DFT results

Si, carbon–platinum complex (C_{i}–Pt_{Si}), net spin 0 μB at charge 0 and 1 μB at charge -1, in a metastable form at charge 0 / HSE06 (remark: the same atoms are lower as another defect; a lower electronic state was found; the carrier changes its orbital on the way; from an extrapolated curve; such barriers missed their lab check, and real ones can be far lower) / electron capture barrier Eb (classical, CCD, initial charge state q = 0) 0.00 eV / classical barrier to hole trapping by the defect in charge state -1, from configuration-coordinate curves 0.00 eV